ilmenite-type MnGeO3 (space group R-3), -3.6% uniaxial strain along [0001] | r2SCAN meta-GGA | mean transverse strain ε_trans 0.860 %
Ir5Sn7 (space group I4mm, no. 107), -1.5% uniaxial strain along [001] | DFT (PBE) | mean transverse strain ε_trans 0.422 %
GeBiSb3Te7 (space group P3m1), -2.4% uniaxial strain along [1-100] | rev-vdW-DF2 | mean transverse strain ε_trans 0.791 %
alpha-SrMnO3 (space group P6_3/mmc, no. 194), +1.6% uniaxial strain along [1-100] | DFT (PBEsol) (remark: not the ground state) | mean transverse strain ε_trans -0.370 %
TiMoN (space group I-4m2, no. 119), +1% uniaxial strain along [001] | DFT (PBEsol) | mean transverse strain ε_trans -0.236 %
LaYS3 (space group P3m1, no. 156), +3.6% uniaxial strain along [0001] | DFT (PBE) | mean transverse strain ε_trans -1.087 %
YGdO3 (space group P3m1, no. 156), -2% uniaxial strain along [1-100] | DFT (PBEsol) | mean transverse strain ε_trans 0.928 %
CoAgCu2Al6 (space group P3m1), -1.6% uniaxial strain along [0001] | DFT (PBEsol) | mean transverse strain ε_trans 0.274 %
CoNi2GeAl2 (space group P4mm, no. 99), +1.2% uniaxial strain along [110] | DFT (PBE) | mean transverse strain ε_trans -0.388 %
CsP4F13 (space group I-4, no. 82), -0.75% uniaxial strain along [001] | DFT (PBE) | mean transverse strain ε_trans 0.269 %
ordered Cd0.375Zn0.625S (space group P3m1, no. 156), +1% uniaxial strain along [1-100] | r2SCAN meta-GGA | mean transverse strain ε_trans -0.314 %
TaWCo6 (space group P4/mmm, no. 123), -1.2% uniaxial strain along [110] | DFT (PBE) | mean transverse strain ε_trans 0.297 %
HfSSe (space group P3m1), -1.5% uniaxial strain along [0001] | PBE+D3(BJ) | mean transverse strain ε_trans 0.099 %
Zr6CN3 (space group R3, no. 146), +0.75% uniaxial strain along [0001] | DFT (PBE) | mean transverse strain ε_trans -0.186 %
Ga2AlN2As (space group P3m1, no. 156), +2.4% uniaxial strain along [11-20] | DFT (PBEsol) | mean transverse strain ε_trans -0.557 %
Ru2Co2PtAl5 (space group P4mm, no. 99), -2.4% uniaxial strain along [001] | DFT (PBE) | mean transverse strain ε_trans 0.752 %